DFT results

Q: What does SCAN give for calcium hydride iodide in P63/mmc?
A: The formation energy per atom is -1.27 eV per atom.

Task: estimate the PBE result for Sb4NBr in P3m1 (remark: doubtful: it includes the strain energy of another functional's geometry).
Answer: formation energy per atom 0.28 eV per atom

Task: estimate the PBEsol result for Sc4CdMgO8 in F-43m.
Answer: formation energy per atom -3.14 eV per atom

Q: What does PBEsol give for PaYO4 in I41/amd?
A: The formation energy per atom is -3.80 eV per atom.

Q: What does MACE-MPA-0 (machine-learned potential) give for Bi2Ba3O6 in I4/mmm?
A: The formation energy per atom is -2.14 eV per atom.

Q: What does LDA give for Sn2ZnPt in P-3m1?
A: The formation energy per atom is -0.35 eV per atom.

Task: estimate the r²SCAN result for an isolated sheet of indium monoselenide.
Answer: formation energy per atom -0.67 eV per atom

Q: What does MACE-MPA-0+D3(BJ) (machine-learned potential) give for ordered Hf0.75Ti0.25Se2 in P-4m2?
A: The formation energy per atom is -0.98 eV per atom.